- β-Si3N4(0001) (NH2: 6.0/nm², NH: 6.0/nm²), reaction N-H* + SiHCl3 → N-SiCl3* + H2 (first ligand exchange), in-plane supercell area of 1.50 nm²: HSE06-D3(BJ)//r2SCAN+rVV10 with a ωB97M-V cluster correction (remark: r2SCAN+rVV10 missed its lab check on barriers) energy barrier relative to the adsorbed reactants 1.48 eV, ETS relative to the separated reactants 0.76 eV, reverse barrier from the adsorbed products 2.00 eV, largest energy rise from any state to any later state along the reaction coordinate, including product desorption 1.48 eV
- aqueous cleavage of the Sn-O bond of Sn(CH3)(OH)2-OSn(OH)2CH3 (a cluster model of a tin-oxo resist) by H2O2 (keeping its O-O bond), 3 additional explicit H₂O, etchant at 1 mol L⁻¹, path starting with binding of the new group at the metal center: PBE0-D3(BJ)/SMD//B3LYP-D4 (remark: this method missed its lab check; the metal has fewer neighbors than in many solids, so may react far more easily than its film; the metal may hold too few waters; ωB97M-V's barriers on metals are below measured ones; forms with a further bridge, which can be much lower, were left out) ΔG‡ at 25 °C (maximum rise in G from the reactants or any prior minimum) 21.7 kJ mol⁻¹, log10 k (Eyring, per bond, k in s⁻¹, 25 °C, 1 M etchant) 9.0
- rutile stannic oxide (space group P42/mnm), palladium at an interstitial site (Pd_i): G0W0 from r2SCAN + r2SCAN relaxation energies (remark: a lower state may be missing; less sure for a partly filled d or f shell; the host's gap may be too narrow; not converged with the cell's size; not checked against measurements) E(+2/+1) - E_VBM 2.54 eV
- amorphous form of Ga2O3, Ga atom (neighbours O at 1.89, 1.94, 1.99 and 2.04 Å; nearest metal Ga at 2.94 Å; 2.64 Å from the defect) with the most spin in its sphere at an O vacancy holding one H (charge 0; as H on metal; the missing O was bonded to 3 Ga; nearest metals Ga at 1.8 Å, Ga at 2.0 Å, Ga at 2.6 Å, Ga at 2.7 Å and Ga at 3.0 Å): LAK on r2SCAN geometries (remark: a learned potential made the glass; it may ionize in a larger cell; this form is never the stable one in HSE06) s-like net spin within the atom's PAW radius 0.140 electrons, np↑ − np↓ within the atomic PAW sphere 0.071 electrons, d-orbital spin population in the atom's PAW sphere 0.005 electrons
- Ti(cyclo[CCHCHCHCHCH])(C6H6)* → Ti(C6H6)* + cyclo[CCHCHCHCHCH]* on Al-terminated Al3Ti(110): harmonic transition-state theory on RPBE//rev-vdW-DF2 log10 k_fwd (s⁻¹) at 200 °C 12.6, log10 k_fwd (s⁻¹) at 300 °C 12.6, log10 k_fwd (s⁻¹) at 400 °C 12.6, log10 of the reverse rate constant in s⁻¹ at 300 °C, per site at unit coverages 6.3
- gaseous Ni(CO)3(PF3), name: tricarbonyl(trifluorophosphine)nickel: ωB97X-D3(BJ) stockholder (Hirshfeld) charge on Ni -0.11 e, Hirshfeld charge q(CO) of each carbonyl ligand 0.02 e, net charge on the trifluorophosphine ligand from Hirshfeld population analysis 0.06 e
- reaction Mo(CH2CHCH2)Cp(CO)2* → MoCp(CO)2* + CH2CHCH2* on Mo(110) precovered with 4.6 H per nm², in-plane cell area 1.75 nm²: rev-vdW-DF2 (remark: this method missed its lab check on clean surfaces' barriers; a bond is so stretched that an adsorbate may be little more than its pieces; an adsorbed state may be short-lived; only an estimate, as no saddle converged) activation barrier relative to the adsorbed reactant 0.12 eV
- Pb/1H-WS2 free-standing monolayer with a four-S vacancy cluster made of two adjacent empty columns (one Pb atom): HSE06+rVV10 on r2SCAN+rVV10 geometries (remark: not checked against measurements) ΔE‡ for passage through the sheet, relative to the landing site 3.90 eV
- gas-phase dissociation TiCp2Me⁻ → TiCpMe⁻ + Cp: ωB97M-V//ωB97X-D3(BJ) (remark: not checked against measurements; a ground state's spin is unsure) dissociation energy at 0 K 4.14 eV
- amorphous InGaZnO4 with 6.9 OH per nm², etch step *Ga + *OH + HF(g) + HF(g) → *Ga-F + HF(g) + H2O(g) (HF turning OH into H2O, with a second HF as the proton's relay, with its F going to Ga), 1.16 nm² cell: rev-vdW-DF2//r2SCAN+rVV10 (remark: not checked against measurements; a barrierless path may exist; a higher saddle may lie on the way; one patch of a glass that a learned potential made; the saddle covers only a later part of the step; the surface is metastable, as it has a lower form) ETS − EIS 0.06 eV, TS energy relative to separated reactants -1.64 eV, maximum energy climb along the path through desorption, from any state to a later one 1.35 eV
- bare Ru(0001), N atom (in C8H20N2Si; bonded to 2 C and Si, and to Ru of the surface) of reacted SiH2(NEt2)2 (split into C8H20N2Si (on Ru) and 2 × H (on Ru)), coverage 0.63 per nm²: PBEsol ΔSCF on r2SCAN+rVV10 geometries (remark: its lab check passed, but had no case like this; other products may be lower) N 1s BE (vs. EF, one-point calibration to experiment) 398.96 eV
- bare TiN(100) surface, reaction BuSH → SBu* + H* (by S-H scission, with the H going to the surface's N; BuSH = butanethiol), 1.16 nm² surface unit cell, gas-phase pressure of 10 Pa: transition-state theory on rev-vdW-DF2//r2SCAN+rVV10 (remark: this method missed its lab check on sticking probabilities; with estimated vibrations) common logarithm of the forward reaction rate coefficient (per second, from the adsorbed state) at 250 °C 11.5